1. rhombohedral NiIr$_{2}$Sn$_{4}$ (R$\bar{3}$m, #166): r²SCAN reflectance at a wavelength of 450 nm 50 %, reflectance at a wavelength of 550 nm 51 %, reflectance at a wavelength of 633 nm 50 %, reflectance at a wavelength of 650 nm 50 %
2. tetragonal Sr$_{2}$Pt$_{7}$AlAs$_{3}$ (I$\bar{4}$m2, #119): r²SCAN density of states at the Fermi level 0.33 per eV per atom
3. rhombohedral Ir$_{3}$Al$_{4}$ (R$\bar{3}$m, #166): r²SCAN DOS at the Fermi level (SOC included) 0.45 per eV per atom, E$_{coh}$ (SOC) 5.69 eV per atom
4. alpha-Rb$_{2}$C$_{2}$O$_{4}$: r²SCAN NN C–O separation 1.26 Å, NN Rb–O separation 2.84 Å
5. orthorhombic Tl$_{2}$SrCuCl$_{5}$ (Cmc2$_{1}$, #36): r2SCAN+rVV10 average partial charge on thallium by Bader partitioning 0.75 e, average partial charge on strontium by Bader partitioning 1.61 e, average partial charge on copper by Bader partitioning 0.62 e, average partial charge on chlorine by Bader partitioning -0.74 e
6. VO$_{2}$(A) (P4/ncc, #130): r2SCAN+U m$_{e}$* (DOS) 9.5 m0, N$_{C}$ (300 K) 7.3e+20 cm⁻³, energy offset of the next same-spin conduction band 0.00 eV, effective hole mass 3.1 m0, hole DOS mass m$_{dh}$ 5.9 m0, effective density of states for holes at T = 300 K 3.6e+20 cm⁻³
7. trigonal BiAlRhO$_{6}$ (P$\bar{3}$1c, #163): r²SCAN V/N 11.0 A^3/atom
8. triclinic Tl$_{3}$MnSb$_{2}$S$_{6}$ (P$\bar{1}$, #2): r²SCAN occupied Sb 5s band centre relative to the VBM -8.30 eV, antimony 5p occupation number per atom 2.4, sulfur 3p occupation number per atom 4.7, occupied S 3p band centre relative to the VBM -2.76 eV
9. monoclinic C$_{10}$H$_{10}$Cl$_{2}$ (P2$_{1}$, #4): r2SCAN+rVV10 single-crystal elastic constant C11 18.1 GPa, single-crystal elastic constant C12 9.8 GPa, single-crystal elastic constant C13 7.4 GPa, single-crystal elastic constant C22 26.2 GPa, single-crystal elastic constant C23 2.3 GPa, single-crystal elastic constant C33 28.7 GPa
10. CsTiI3 (C2/c): r2SCAN+U+rVV10 average spin moment m$_{s}$ per Ti site including the moments it induces 2 Bohr magnetons
11. monoclinic NaTiNbSe$_{4}$ (Cm, #8): r²SCAN enthalpy of formation -1.21 eV per atom
12. K3PuSb2Se6 (C2/m): HSE06 calculated E$_{g}$ (direct) 2.04 eV